Calculated properties

We ran vdW-DF on NbPt2 [I4/mmm] and found that its density of states within about 0.2 eV of the Fermi level is 0.516 states/eV per atom and its mean Fermi velocity is 4.482 10⁵ m/s.